| Crystal | Symmetry | Theory | Theoretical band gap [eV] |
|---|---|---|---|
| Pb₂B₂O₅ | P1 | HSE06 | 3.76 |
| Au₂BaF₈ | I4̄ | HSE06 | 4.79 |